Simulation summary

Compound, System, Theory, Remark, Result
α-cristobalite SiO2(101) with 4.9 F per nm², "ligand transfer F* + Al(C2H5)3 → C2H5* + AlF(C2H5)2, which hands C2H5 to a top Si atom (originally bonded to 3 O and 1 F), 1.63 nm² cell", transition-state theory on ωB97M-V//r²SCAN+rVV10, r2SCAN+rVV10 missed its lab check on barriers; a higher saddle may lie on the way, "log10 of the rate constant of crossing the barrier in s⁻¹ (from the adsorbed state, 150 °C) 2.4; log10 of the rate constant of crossing the barrier in s⁻¹ (from the adsorbed state, 250 °C) 4.2; log10 of the rate constant of crossing the barrier in s⁻¹ (from the adsorbed state, 350 °C) 5.4"
(0001) surface of β-Si3N4 terminated by F (6.0 nm⁻²) and NH (6.0 nm⁻²), "etch step (*N)SiF3 + HF(g) + NH3(g) → *NH + NH3(g) + SiF4(g) (HF breaking the last Si-N back bond, with NH3 as the proton's relay; once the site has reacted with 2 HF), cell area 1.50 nm²", transition-state theory on rev-vdW-DF2//r²SCAN+rVV10, r2SCAN+rVV10 missed its lab check on barriers, "log10 of the rate constant of crossing the barrier in s⁻¹ (from an intermediate, 25 °C) -2.9; log10 of the rate constant of crossing the barrier in s⁻¹ (from an intermediate, 250 °C) 3.9; log10 of the rate constant of crossing the barrier in s⁻¹ (from an intermediate, 600 °C) 7.6"